First-principles data

Q: What does binary-encounter-Bethe (BEB) theory on Hartree-Fock orbitals with an ωB97M-V threshold give for gaseous HNEt2 (name: diethylamine) (remark: not checked against measurements)?
A: The electron energy at the peak of the ionization cross section is 76 eV.

Task: estimate the transition-state theory on ωB97M-V//r2SCAN+rVV10 result for the reaction [C6H4N3]* + Mo(CO)6 → [C6H4N3]Mo(CO)5* + CO at a full inhibitor layer of benzotriazole (bound by benzotriazole + OH* → C6H4N3* + H2O; 2.1 per nm²), less one molecule per cell, on non-crystalline SiO₂ with 4.1 surface OH groups per square nanometer (A = 1.45 nm², P = 10 Pa) (remark: not checked against measurements; from a constrained structure, not a true saddle; one patch of a glass that a learned potential made; the reference layer relaxed to a lower form; the slab has a lower form; with estimated vibrations).
Answer: log10 of the net rate per site in s⁻¹, ignoring competing reactions (150 °C) -11.0, log10 of the net rate per site in s⁻¹, ignoring competing reactions (250 °C) -8.8 and log10 of the net rate per site in s⁻¹, ignoring competing reactions (350 °C) -7.3

Q: What does r2SCAN+rVV10 on rescaled rev-vdW-DF2 geometries give for F in place of one Ti atom 2.2 Å below the TiN(100) surface (F does not stay on-site when relaxed) (remark: the same calculation in rev-vdW-DF2 missed its lab check on pure metals; metastable, as a structure with a displaced host atom lies lower)?
A: The substitution energy (F taken from gaseous HF minus ½ H2, Ti returned to solid Ti) is 5.18 eV.

Q: What does PBE0-D3(BJ)//ωB97X-D3(BJ) give for gaseous ZrCl2I (name: dichloroiodozirconium) (remark: not checked against measurements; a ground state's spin is unsure)?
A: The adiabatic electron affinity is 1.57 eV.

Q: What does ωB97M-V//r2SCAN+rVV10 give for the reaction O-H* + Ru(EtCp)2 → O-Ru(EtCp)* + EtCpH (Ru(EtCp)2 = bis(ethylcyclopentadienyl)ruthenium) at a full inhibitor layer of ethanol (bound by EtOH + OH* → C2H5O* + H2O; 5.4 per nm²), less one molecule per cell, on non-crystalline Al₂O₃ with 7.2 surface OH groups per square nanometer (cell footprint 1.11 nm²) (remark: not checked against measurements; one patch of a glass that a learned potential made; the slab has a lower form)?
A: The reaction energy (from the separated reactants to the adsorbed products) is 1.57 eV and the reaction energy (from the separated reactants to the separated products) is 2.05 eV.

Task: estimate the r2SCAN+rVV10 result for 6L WS₂ (AbA/BcB/AbA/BcB/AbA/BcB) (sites labeled bottom to top, uppercase for anions and lowercase for cations) (remark: not checked against measurements).
Answer: mean electrostatic potential at layer 2's atoms minus layer 1's (from the bottom) -45.7 mV, electron transfer upward from layer 1 to layer 2 1.65 ×10¹² cm⁻², mean electrostatic potential at layer 3's atoms minus layer 2's (from the bottom) 54.6 mV, electron transfer upward from layer 2 to layer 3 -1.73 ×10¹² cm⁻², mean electrostatic potential at layer 4's atoms minus layer 3's (from the bottom) -54.5 mV and electron transfer upward from layer 3 to layer 4 1.74 ×10¹² cm⁻²

Task: estimate the optB88-vdW//rev-vdW-DF2 result for the reaction Ni(iPr-dad)2* → Ni(CH3CH(CH2)NCHCHNCH(CH3)CH3)(iPr-dad)* + H* on Ni-terminated δ-Ni2Si(100) (axes b < a < c) (iPr-dad: 1,4-diisopropyl-1,4-diazabutadiene) (remark: this method puts whole depositions too far uphill).
Answer: reaction energy (each species adsorbed separately) -0.80 eV

Q: What does RPBE//r2SCAN+rVV10 give for the etch step (*Si)2(*SiBr)SiBr + HBr(g) → (*Si)2SiBr2 + *SiHBr (HBr breaking the Si-Si dimer bond) on Br-terminated Si(100)-(2×1), one Br per dimer atom (simulation cell with a 1.18 nm² cross-section parallel to the surface) (remark: r2SCAN+rVV10 missed its lab check on barriers)?
A: The activation barrier (from the adsorbed state) is 2.68 eV, the transition-state energy (relative to the separated reactants) is 2.74 eV, the reverse barrier is 1.22 eV and the overall barrier (largest rise from any state to a later one) is 2.74 eV.

Q: What does DFT (r2SCAN) give for a Tc-on-Si substitution in 4H-SiC (lowest formation energy configuration for each q) (remark: not checked against measurements)?
A: The relaxation volume (charge +1, Fermi level at the valence band top) is 5.5 Å³, the relaxation volume (charge +1, Fermi level at the conduction band bottom) is 5.8 Å³, the slope of the formation energy with tensile biaxial strain in the (001) plane (charge +1, Fermi level at the valence band top) is -195 meV/% and the slope of the formation energy with tensile strain under uniaxial stress along [100] (charge +1, Fermi level at the valence band top) is -78 meV/%.

Task: estimate the DFT (r2SCAN) result for a Ga atom (bonded to 4 O; 3.27 Å from the defect) at an O vacancy holding one H (charge +1; as H on metal; the missing O was bonded to 3 In and 1 Ga; nearest metals In at 2.1 Å, In at 2.2 Å, Ga at 2.3 Å, In at 2.3 Å and Ga at 3.3 Å) in InGaZnO₄ in the amorphous phase (remark: not checked against measurements; a learned potential made the glass; without the cell's charged background, about 0.2 eV higher per unit of positive charge; with the core hole its sign may differ).
Answer: initial-state Ga 1s binding-energy shift (relative to its element's mean in the defect-free film) 0.02 eV and initial-state Ga 1s binding-energy shift (relative to the same atom without the defect) -0.06 eV

Q: What does PBEsol on HSE06 geometries give for the F-vacancy pair (F_N–V_Ga) in wurtzite GaN [P6₃mc] (charge 0, spin 1/2, about C1 symmetry, nucleus: N with 4 Ga at 1.95 to 1.96 Å, 2.98 Å from the atom with the most spin)?
A: The isotropic ¹⁴N hyperfine coupling a is 3.30 MHz, the axial ¹⁴N hyperfine coupling b (A∥ = a + 2b) is 2.25 MHz, the quadrupole coupling eQVzz/h of ¹⁴N is 0.09 MHz and the net spin on the atom (in its Voronoi cell) is 0.042 electrons.

Q: What does PBEsol on HSE06 geometries give for a N-on-O substitution in m-HfO₂ (charge 0, spin 1/2, on the O site with 3 Hf at a mean 2.08 Å, about C1 symmetry, nucleus: Hf with 6 O at 2.05 to 2.27 Å and 1 N at 2.11 Å, 2.11 Å from the atom with the most spin) (remark: this charge is never the stable one)?
A: The net spin on the atom (in its Voronoi cell) is 0.007 electrons.